Computed values

crystal & symmetry & system & theory & work function [eV] \\
\hline
NbFeCoSi(110) surface & #216 & slab thickness = 4.1 Å & PBEsol & 4.30 \\